ferroelectric o-phase (Pca21) ZrO2 (001) layer between two grounded Ti-terminated TiN (111) contacts, 8 cation planes thick, rock-salt TiN strained to fit the film, abrupt single-domain model, polarization counted from cubic fluorite, with 1/2 O removed and 1/2 F added for each outermost cation at its top interface, at the top electrode; r²SCAN+rVV10 (remark: this method missed its lab check; a band edge is near the Fermi level in r2SCAN+rVV10, so carriers may spill into the film; includes any change in the interface's bonding); effective screening length 0.008 Å